Calculated properties

Compound & Case & Functional & Remark & Result \\
\hline
an antiparallel bilayer of PtS2 in AbC CbA stacking & under a vertical pressure of 4 GPa, sites lettered from the bottom, anions in capitals & r2SCAN+rVV10 & not checked against measurements & stacking energy (enthalpy) referenced to AbC AcB 304.52 meV per unit cell; distance from the top atomic plane of the lower layer to the bottom atomic plane of the upper layer 3.292 Å \\
antiparallel SnS$_2$ homobilayer with an interlayer registry midway between AbC AcB and AbC BaC & under a vertical pressure of 8 GPa, sites lettered from the bottom, anions in capitals & rev-vdW-DF2 & not checked against measurements; sensitive to the choice of valence shells & stacking energy (enthalpy) referenced to AbC AcB 92.43 meV per unit cell; distance from the top atomic plane of the lower layer to the bottom atomic plane of the upper layer 2.404 Å \\
an antiparallel bilayer of ZrSe2 in AbC CbA stacking & under a vertical pressure of 4 GPa, sites lettered from the bottom, anions in capitals & optB86b-vdW & not checked against measurements; sensitive to the choice of valence shells & stacking energy (enthalpy) referenced to AbC AcB 209.74 meV per unit cell; distance from the top atomic plane of the lower layer to the bottom atomic plane of the upper layer 3.171 Å \\
an antiparallel bilayer of HfS2 with its upper layer shifted 1/6 of the cell's long diagonal from AbC CbA stacking & under a vertical pressure of 4 GPa, sites lettered from the bottom, anions in capitals, AbC AcB is at 1/3 & r2SCAN+rVV10 & not checked against measurements & stacking energy (enthalpy) referenced to AbC AcB 107.79 meV per unit cell; distance from the top atomic plane of the lower layer to the bottom atomic plane of the upper layer 2.965 Å; electrostatic potential jump from the vacuum below to the vacuum above 14.2 mV \\
antiparallel bilayer PtSe$_2$ with eclipsed interfacial anions (AbC CbA stacking) & under a vertical pressure of 1 GPa, sites lettered from the bottom, anions in capitals & DFT (LDA) & not checked against measurements & stacking energy (enthalpy) referenced to AbC AcB 214.24 meV per unit cell; distance from the top atomic plane of the lower layer to the bottom atomic plane of the upper layer 3.515 Å \\